{"formula": "free-standing (110) film of 8 cation layers cut from zinc blende (F-43m) AlN", "case": "Miller indices referred to a 4.4 × 4.4 × 4.4 Å cell, clean surface", "xc": "one-shot HSE06 on r2SCAN+rVV10 orbitals and geometries", "remark": "not checked against measurements", "γ_surf (mean of both faces) [J/m^2]": 2.5, "total energy with respect to the bulk wurtzite structure (space group P63mc) [meV per cation]": 568.2, "energy of the crystal that it was cut from relative to the bulk wurtzite (P63mc) phase [meV per cation]": 51.4}
{"formula": "otherwise H-covered Si(001)-2×1", "case": "band of the Ge-H stretch of GeH bonded to Ge and Si (one mode per cell) at the reacting site after the step GeH3* → GeH* + H2(g) (at the two atoms of one dimer (Ge-GeH3 and Ge-H)), 2.4 nm² cell", "xc": "r2SCAN+rVV10", "remark": "the product may have lower forms", "ω_harm [cm-1]": 1806, "Morse estimate of the anharmonic vibrational wave number [cm-1]": 1722, "ω_harm (D in place of H) [cm-1]": 1286}